- Pt(111)/wz-Al0.67Sc0.33N(0001)/Pt(111) heterostructure under short-circuit conditions, 8 cation planes thick, ordered alloy with zigzag chains of the rarer cation, fcc Pt strained to fit the film, abrupt single-domain model, with W in place of the metal of the electrode's first plane at its top interface, polarized toward the top interface: RPBE on r2SCAN+rVV10 geometries (remark: not checked against measurements; an electrode reconstructed) shift of the electron Schottky barrier at the upper interface relative to the unmodified interface -0.61 eV
- shorted metal-ferroelectric-metal structure of Pca2_1 Hf0.5Zr0.5O2(111) with Ru(0001) as top and bottom electrodes, 6 cation planes thick, ordered alloy, hcp Ru strained to fit the film, abrupt single-domain model, polarization counted from cubic fluorite, with Nb in place of the metal of the electrode's first plane at its top interface, polarized away from the top interface: LDA on r2SCAN+rVV10 geometries (remark: not checked against measurements) shift of the electron Schottky barrier at the upper interface relative to the unmodified interface -0.76 eV
- shorted metal-ferroelectric-metal structure of Pca2_1 Hf0.5Zr0.5O2(001) with Mo(110) as top and bottom electrodes, 8 cation planes thick, ordered alloy, bcc Mo strained to fit the film, abrupt single-domain model, polarization counted from cubic fluorite, with Ti in place of the metal of the electrode's first plane at its top interface, polarized toward the top interface: r2SCAN+rVV10 (remark: not checked against measurements; a band edge is near the Fermi level in r2SCAN+rVV10, so carriers may spill into the film; electrons in the film probably pin an interface's barrier) shift of the electron Schottky barrier at the upper interface relative to the unmodified interface -1.19 eV